Simulation summary

At the r2SCAN+rVV10 and r2SCAN level, chalcopyrite As₂MgSn shows a h⁺ polaron eff. mass of 0.39 m_e.
According to DD-RSH-CAM, O vacancy in Pb2ZrTiO6 (I4mm) (site 2a at 0 0 0.45) (remark: further charges may be stable) has a transition level (2+/0) above Ev of 3.18 eV and a transition level (2+/0) below Ec of 0.67 eV.
At the HSE06 with a spin-orbit shift level, 1L-germanium diiodide/1L-BiITe shows a theoretical bandgap of BiITe of 0.974 eV and a theoretical bandgap of GeI₂ of 2.665 eV.
At the r2SCAN+SOC level, Ni₂Rh (#71) shows a Rh orbital moment for magnetization along the b axis of 0.063 μB and an orbital moment μL of Rh for spins parallel to the c axis of 0.059 μB.